DFT results

PoSe2 (R-3m), +1% uniaxial strain along [1-100]
functional: r2SCAN+rVV10
ΔE vs. the undeformed cell: 0.562 meV/atom
applied uniaxial stress (σ > 0 for tension): 0.650 GPa